{"formula": "Mn2Pd3", "sg": "I4/mmm", "xc": "PBEsol+SOC", "remark": "not the ground state", "net magnetic moment [μB per atom]": 1.80}
{"formula": "In2PBi", "sg": "No. 122", "case": "(110) surface, 8.9-Å-thick slab", "xc": "HISS+SOC", "computed smallest direct gap [eV]": 1.153}
{"formula": "intermetallic Ba2Sr3Pd", "sg": "No. 71", "case": "(100) surface, 8.8-Å-thick slab", "xc": "rev-vdW-DF2", "work function [eV]": 2.49}
{"formula": "Y3AlO", "sg": "R-3m", "xc": "r2SCAN", "lattice constant a [Å]": 6.671, "lattice constant c [Å]": 8.185, "density [g/cm³]": 4.891, "mean distance to the nearest neighbour [Å]": 2.555, "mean distance from O to its 6 nearest neighbours [Å]": 2.360}
{"formula": "intermetallic NiAuSn4", "sg": "No. 14", "case": "(001) surface, 6.6-Å-thick slab", "xc": "r2SCAN+rVV10", "density of states within about 0.2 eV of the Fermi level [states/eV per atom]": 0.504}
{"formula": "intermetallic Sr2Ir2Sn", "sg": "No. 15", "xc": "MS0", "computed band gap [eV]": 0.00}
{"formula": "ordered In0.25Al0.75P", "sg": "No. 6", "case": "Zn replacing Al (Zn_Al) (site 2 of 3), 1-in-12 replacement", "xc": "rev-vdW-DF2", "computed widest gap near the Fermi level [eV]": 1.511, "computed gap between filled and empty levels [eV]": 0.000}
{"formula": "intermetallic MnFe3Pt4Ni8", "sg": "No. 25", "xc": "MACE-MPA-0 (machine-learned potential)", "shear modulus (Hill average) [GPa]": 93.36, "Young's modulus (Hill average) [GPa]": 243.4, "Poisson's ratio (Hill average)": 0.303}
{"formula": "intermetallic Ba3Au9Sn2", "sg": "No. 12", "case": "neutral Ba monovacancy (V_Ba) (18-fold site), 28-site supercell", "xc": "optPBE-vdW", "density of states within about 0.4 eV of the Fermi level [states/eV per atom]": 0.380}
{"formula": "CdSiP2", "sg": "I-42d", "case": "(110) surface, 18.0 Å film", "xc": "HISS+SOC", "computed smallest direct gap [eV]": 2.178, "experiment": "bulk CdSiP2 (chalcopyrite, I-42d): smallest direct gap = 2.75 eV (300 K, A, B, C transitions unresolved, electroreflectance)"}
{"formula": "B1 cerium nitride", "case": "(110) surface, 5.3-Å-thick slab", "xc": "r2SCAN", "mean distance to the nearest neighbour [Å]": 2.415, "distance between the film's outermost nuclei [Å]": 3.482, "shortest distance between two atoms [Å]": 2.339}
{"formula": "barium palladium tin antimonide (BaPd2SnSb)", "sg": "No. 11", "case": "(010) surface, 9.3-Å-thick slab", "xc": "HSE06", "work function [eV]": 3.87}
{"formula": "intermetallic NbV5Mo2", "sg": "No. 139", "case": "neutral vanadium monovacancy (v_V) (next to 8 V), 32-site supercell", "xc": "PBEsol+DMFT", "largest lasting moment of a d shell in the paramagnet [μB]": 0.589, "largest instantaneous moment of a d shell [μB]": 1.994}
{"formula": "PbZn3SSe3", "sg": "Pmm2", "xc": "HSE06", "density [g/cm³]": 5.452, "mean distance to the nearest neighbour [Å]": 2.503, "lattice constant a [Å]": 4.056, "lattice constant b [Å]": 8.854, "lattice constant c [Å]": 5.701, "mean distance from Zn to its 4 nearest neighbours [Å]": 2.466}
{"formula": "terbium nickel arsenide (Tb2NiAs2)", "sg": "No. 194", "case": "Co replacing Ni (Co_Ni), 1-in-6 replacement", "xc": "MACE-MPA-0 (machine-learned potential)", "substitution energy [eV]": 0.64}
{"formula": "barium vanadium nitride (Ba2VN3)", "sg": "No. 63", "case": "neutral N monovacancy (v_N) (5-fold site), 36-site supercell", "xc": "r2SCAN", "remark": "doubtful: the moment doesn't fit the electron count, so bands are partly filled on this k-mesh", "computed widest gap near the Fermi level [eV]": 0.752, "computed gap between filled and empty levels [eV]": 0.000}
{"formula": "Ba3SiGe2O9", "sg": "No. 166", "xc": "SevenNet-0 (machine-learned potential)", "formation energy [eV per atom]": -2.41}
{"formula": "ordered HfTa0.5Nb0.5O4", "sg": "No. 35", "case": "neutral O monovacancy (V_O) (site 4 of 4), 24-site supercell", "xc": "SCAN+rVV10", "remark": "doubtful: the average over energy may be far from the value at the Fermi level itself, and can even change the other way", "density of states within about 0.4 eV of the Fermi level [states/eV per atom]": 0.312}
{"formula": "magnesium zinc tin selenide (MgZn2SnSe4)", "sg": "No. 121", "xc": "PET-OMAD-S (machine-learned potential)", "volume [Å³ per atom]": 26.6}
{"formula": "TaPdNiTe3", "sg": "P21/m", "case": "sheet, 1 layer", "xc": "r2SCAN", "remark": "doubtful: it includes the strain energy of another functional's geometry", "formation energy [eV per atom]": -0.41}
{"formula": "intermetallic Zn2In3", "sg": "No. 127", "case": "(100) surface, 3.6-Å-thick slab", "xc": "LDA", "work function [eV]": 3.83}
{"formula": "intermetallic Ta3W2Fe", "sg": "No. 123", "case": "neutral W monovacancy (V_W), 24-site supercell", "xc": "r2SCAN", "largest shift of a host atom [Å]": 0.051}
{"formula": "intermetallic HfMnIr2", "sg": "No. 225", "case": "(110) surface, 4.4-Å-thick slab", "xc": "HSE06", "net magnetic moment [μB per atom]": 1.19}
{"formula": "ordered Cd0.5Zn0.5S0.25Se0.75", "sg": "No. 38", "case": "P replacing Se (P_Se) (site 2 of 2), 1-in-12 replacement", "xc": "PET-OMat-S (machine-learned potential)", "substitution energy [eV]": 1.52}